{"formula": "InGaAl4N6", "sg": "P3m1", "xc": "PBE", "computed widest band gap in the vicinity of the Fermi level [eV]": 1.322, "computed energy gap between occupied and unoccupied states [eV]": 1.322}
{"formula": "InAl2As3", "sg": "P3m1", "case": "point defect Zn_Al (site 2 of 2), 1 in 8", "xc": "PBEsol", "computed widest band gap in the vicinity of the Fermi level [eV]": 0.831, "computed energy gap between occupied and unoccupied states [eV]": 0.000}
{"formula": "ScInGa2O6", "sg": "P-3m1", "xc": "HSE03", "computed widest band gap in the vicinity of the Fermi level [eV]": 3.572, "computed energy gap between occupied and unoccupied states [eV]": 3.572}
{"formula": "SnSi2GeO8", "sg": "P1", "case": "neutral O vacancy (site 2 of 8), 24-atom cell", "xc": "HSE06@PBE", "computed widest band gap in the vicinity of the Fermi level [eV]": 5.077, "computed energy gap between occupied and unoccupied states [eV]": 5.077}
{"formula": "Ge6Si", "sg": "P1", "xc": "optB88-vdW", "computed widest band gap in the vicinity of the Fermi level [eV]": 0.243, "computed energy gap between occupied and unoccupied states [eV]": 0.243}
{"formula": "wurtzite tin monocarbide", "sg": "P63mc", "xc": "r²SCAN", "computed widest band gap in the vicinity of the Fermi level [eV]": 1.067, "computed energy gap between occupied and unoccupied states [eV]": 1.067}
{"formula": "cadmium zirconate", "sg": "R3c", "case": "point defect Hf_Zr, 1 in 6", "xc": "PBEsol", "computed widest band gap in the vicinity of the Fermi level [eV]": 2.539, "computed energy gap between occupied and unoccupied states [eV]": 2.539}
{"formula": "beta-trisilicon tetranitride", "case": "point defect S_N (site 1 of 2), 1 in 24", "xc": "LDA", "computed widest band gap in the vicinity of the Fermi level [eV]": 3.264, "computed energy gap between occupied and unoccupied states [eV]": 0.000, "experiment": "undoped Si3N4 (amorphous): band gap 5.0 eV (approximate value)"}